DFT results

periclase (magnesium oxide), Mn_{Mg} defect by r2SCAN with HSE06 band edges → zero-phonon line (ZPL) for electron capture at q = +1 3.58 eV, structural relaxation energy after a defect of charge +1 captures an electron 1.59 eV, avg. phonon energy (e⁻ capture at q = +1) 73 meV, lower bound on the electron–phonon coupling strength (Huang–Rhys S) for electron capture at defect charge +1 21.7, classical activation energy for non-radiative electron capture by a centre of charge +1 0.63 eV, luminescence peak if a centre of charge +1 captures an electron radiatively 1.99 eV
CaSnF6 (space group Fm-3m), F vacancy by r2SCAN with HSE06 band edges → ZPL (h⁺ capture at q = 0) 5.14 eV, relaxation energy for hole capture in charge state 0 2.29 eV, mean phonon energy Eph for capture of a hole by the 0 charge state 47 meV, lower-bound Huang-Rhys factor for capture of a hole by the defect with charge 0 48.8, classical hole capture barrier from the configuration coordinate diagram (initial charge 0) 0.88 eV, luminescence band maximum for radiative capture of a hole by the defect with charge 0 2.84 eV